Calculated properties

At the HSE06//r2SCAN+rVV10 level, a single O atom adsorbed on clean InAs(110) (remark: the same calculation in r2SCAN+rVV10 missed its lab check on barriers; the saddle lies beneath the surface) shows an activation energy for adatom hopping along the easiest direction of 1.975 eV and an activation energy for adatom hopping in the second easiest direction of 2.093 eV.

At the GGA-PBEsol level, a single Au adatom on hydroxylated α-Al2O3(0001), with 15.3 bridging OH per nm² (remark: the same calculation in r2SCAN+rVV10 missed its lab check on barriers) shows an activation energy for adatom hopping along the easiest direction of 0.419 eV and an activation energy for adatom hopping in the second easiest direction of 0.589 eV.